DFT results

NaLiMo2O2Br2F8 (P-1), (-111) facet
functional: r²SCAN+rVV10
remark: perhaps lowered by a distortion
γ_surf: 0.1 J/m²

willemite (Zn2SiO4), (21-31) facet
functional: DFT (PBEsol)
γ_surf: 1.0 J/m²

wurtzite AlSb (P6_3mc), (21-30) facet
functional: r²SCAN+rVV10
γ_surf: 0.7 J/m²

ZnInON (Pca2_1), (010) facet
functional: DFT (r2SCAN)
γ_surf: 0.9 J/m²

Ga2GeTe (Pmn21), (010) surface
functional: r²SCAN+rVV10
γ_surf: 0.4 J/m²

Sn3Ta4O13 (R3), (10-11) facet
functional: DFT (r2SCAN)
γ_surf: 0.9 J/m²

defect chalcopyrite HgAl2Te4, (101) facet
functional: r²SCAN+rVV10
γ_surf: 0.5 J/m²

MgNiMnF6 (Pmn2_1), (110) facet
functional: r²SCAN+U
γ_surf: 0.8 J/m²

SrHgZn4 (P-6m2), (30-31) surface
functional: DFT (r2SCAN)
γ_surf: 0.8 J/m²

Ni2Pt (Immm), (010) facet
functional: DFT (r2SCAN)
γ_surf: 2.2 J/m²

Ag2CdSiO4 (I-4), (100) facet
functional: DFT (r2SCAN)
γ_surf: 0.6 J/m²

NaMn2FeO6 (C2/m), (001) facet
functional: r²SCAN+U
remark: may be polar
γ_surf: 0.9 J/m²

Heusler YMgZn2, (110) facet
functional: DFT (r2SCAN)
γ_surf: 1.2 J/m²

NaLiGeP2 (P2/m), (101) facet
functional: DFT (r2SCAN)
γ_surf: 0.4 J/m²

LiPd2Be13B2 (P-6m2), (10-10) facet
functional: DFT (r2SCAN)
γ_surf: 1.9 J/m²

AgCd2InSb4 (Pc), (100) facet
functional: DFT (r2SCAN)
γ_surf: 0.4 J/m²

CdGaAlSiAs4 (Pc), (010) surface
functional: DFT (r2SCAN)
γ_surf: 0.6 J/m²

Na2GaAlSn4 (P21), (30-1) surface
functional: DFT (r2SCAN)
γ_surf: 0.6 J/m²

Na4Tl4Al6Si6O24BrF (R3), (01-12) surface
functional: DFT (r2SCAN)
remark: perhaps lowered by a distortion
γ_surf: 1.1 J/m²

Pd8Zn9 (Immm), (001) surface
functional: DFT (r2SCAN)
γ_surf: 1.1 J/m²

PbSnGe2Te4 (Cm), (101) facet
functional: r²SCAN+rVV10
γ_surf: 0.4 J/m²

YZrO3 (C2), (011) surface
functional: DFT (r2SCAN)
remark: may be polar
γ_surf: 1.0 J/m²

ScMgAl2 (P4_2/mmc), (112) facet
functional: r²SCAN+rVV10
γ_surf: 1.5 J/m²

PbNb2O6 (P-31c), (0001) facet
functional: DFT (r2SCAN)
remark: may be polar
γ_surf: 1.1 J/m²

Nb5Si3 (I4/mcm), (101) facet
functional: DFT (r2SCAN)
γ_surf: 2.7 J/m²

RhGa5 (I4/mcm), (001) facet
functional: DFT (r2SCAN)
γ_surf: 0.9 J/m²

GdBiFe2O6 (P2_1/m), (12-1) facet
functional: DFT (r2SCAN)
γ_surf: 1.0 J/m²

Li3Ni7TiO11 (P1), (1-10) facet
functional: DFT (r2SCAN)
γ_surf: 1.3 J/m²

RhPdAl2 (Fm-3m), (111) surface
functional: DFT (PBEsol)
γ_surf: 1.7 J/m²

stishovite (SiO2), (210) facet
functional: DFT (r2SCAN)
γ_surf: 1.7 J/m²
experimental value: SiO2 (amorphous): mean surface energy 0.26 J/m² (296 K, total surface energy (enthalpy), heat of solution)

Cs3TlSiTe4 (P-43n), (211) facet
functional: r²SCAN+rVV10
γ_surf: 0.2 J/m²

K2BaMo2O8 (R-3m), (11-20) facet
functional: r²SCAN+rVV10
γ_surf: 0.5 J/m²